Simulation summary

* Au₆GeBi₂(0001) slab in P3̄m1, trigonal, 12.3 Å thick layer: DFT-HSE06 calculated energy band gap 0.00 eV
* Hf₂ZrN(1 1 0) slab in Pnna, orthorhombic, 9.4 Å thick layer: DFT-HSE06 calculated energy band gap 0.00 eV
* RuRh4Al5 in P4/mmm, (101) surface, 5.8 Å film: r2SCAN+SOC calculated energy band gap 0.00 eV
* Mg₂Rh₃In in Cmmm, orthorhombic: DFT-HSE06 calculated energy band gap 0.00 eV
* MgCd₂S₂Se(1 0 0) slab in Imm2, orthorhombic, 4.1 Å thick layer: DFT-HSE06 calculated energy band gap 3.32 eV
* Rb₂AuBr₄ in P4/mmm, tetragonal: vdW-DF3-opt1 calculated energy band gap 0.00 eV
* Ru₃RhPt₂(112̄0) slab in P3m1, trigonal, 8.1 Å thick layer: DFT (LDA) calculated energy band gap 0.00 eV
* Y₅Te, (110) thin film, t ≈ 13 Å, outermost Y atoms replaced with Sc: vdW-DF-cx calculated energy band gap 0.00 eV